{"compound": "clean Si(111)-2×2 with adatoms", "system": "band of the Si-H stretch of SiH bonded to four Si (one mode per cell) at the reacting site after the step SiH3CH3(g) → SiH2CH3* + H* (at an adatom and the nearest rest atom (bare Si and bare Si)), A_cell = 1.5 nm²", "method": "r2SCAN+rVV10", "remark": "not checked against measurements; this method's intensities are noisy on Si and Ge, and weak ones by twofold or more; the product may have lower forms", "infrared intensity (per cell, field normal to the surface) [km/mol]": 51}